Simulation summary

Calculations on delta-O3SiSr with a learned potential, on slabs that it relaxed and DFT didn't yield a mean surface energy of the equilibrium shape, from slabs that a learned potential relaxed and DFT didn't of 1.04 J/m², a share of the equilibrium shape on its main form of face, from slabs that a learned potential relaxed and DFT didn't of 29 %, a flatness of the equilibrium shape, from slabs that a learned potential relaxed and DFT didn't of 1.51, an elongation of the equilibrium shape, from slabs that a learned potential relaxed and DFT didn't of 1.05 and a sphericity of the equilibrium shape, from slabs that a learned potential relaxed and DFT didn't of 0.90.

With DD-RSH-CAM with spin-orbit coupling, we obtain for BiI6Tl3 (space group P2_1/c, #14) a calculated excess of the least direct gap over the band gap by DD-RSH-CAM of 0.03 eV.

Calculations on Mo35N19Ta (space group Cm, #8) with r²SCAN yield a density of 9.68 g/cm³, an energy above competing phases of 24 meV/atom, a cohesive energy of 5.76 eV/atom and a states at Fermi level of 0.44 per eV per atom.

With r²SCAN, we obtain for a (1 0 0) slab of Ge3Ti4 (space group I-43d, #220) a surface energy of 1.86 J/m2.

With r2SCAN+rVV10, we obtain for a (1 0 0) slab of La3PbS8Sb4Se4 (space group Pm, #6) a surface energy of 0.42 J/m2.

With r²SCAN, we obtain for a (1 1 4) slab of B2PRe5 (space group I4/mcm, #140) a work function of 5.07 eV.

Calculations on K2O3Sn2 (space group I2_13, #199) with HSE06 yield a calculated band gap of 1.75 eV.

Calculations on Y7V8O24 (space group P1) with r²SCAN yield a shear modulus of 92 GPa and a Young's modulus of 239 GPa.

Calculations on LaN5TaTi3 (space group Pmmn, #59) with r²SCAN yield a volume of 11.3 Å³/atom.

Calculations on Ba3Ni6V2O8(AsO4)4 (space group P1) with r2SCAN+U yield a bulk modulus of 71 GPa.

With r2SCAN+U+rVV10, we obtain for the (111) surface of Cu6SnO8 (space group Fm-3m) (remark: may be polar) a surface energy of 1.14 J/m2.

With r2SCAN+rVV10, we obtain for β-AlGaO3 a bulk modulus of 196 GPa.